Calculated properties

When Cd2GeSiP4 (I-4) is calculated with r2SCAN+rVV10, the density is 4.31 g/cm³, the energy above competing phases is 0 meV/atom and the cohesive energy is 3.43 eV/atom.
When the (11-22) surface of Ta5Al3C (P63/mcm) is calculated with r2SCAN, the work function is 4.2 eV.
We ran r2SCAN+rVV10 on Hg2 Mg3 Se5 (No. 119) and found that its energy of formation is -1.0 eV per atom.
When Pt6 Sb1 Sc1 (No. 123) is calculated with r2SCAN+rVV10, the net moment is 0.0 μB per atom.
When O6 Sn3 W1 (No. 15) is calculated with r2SCAN, the shear modulus is 15 GPa and the Young's modulus is 36 GPa.
When Ca1 Cs2 F4 (No. 139) is calculated with r2SCAN, the volume is 21 Å³ per atom.
We ran r2SCAN+U on a (1 1 0)-oriented Mg1 Ni1 O2 surface (No. 123) and found that its surface energy is 1.1 J/m².
We ran r2SCAN on a (0001)-oriented Bi2 Mg1 Te4 surface (No. 166) and found that its ionization potential is 5.4 eV.
We ran r2SCAN on a (0001)-oriented Ca1 Cu3 S3 surface (No. 148) and found that its work function is 5.2 eV.
We ran r2SCAN on a (1 0 5)-oriented As3 Ca2 Pt7 Sc1 surface (No. 119) and found that its surface energy is 1.3 J/m².
When Ta1 Te4 Ti1 (No. 164) is calculated with r2SCAN+rVV10, the density is 7.49 g/cm³, the energy above competing phases is 19 meV/atom, the cohesive energy is 4.49 eV/atom and the states at Fermi level is 0.60 per eV per atom.
We ran r2SCAN+rVV10 on Bi1 Sb3 Te6 (No. 166) and found that its volume is 33 Å³ per atom.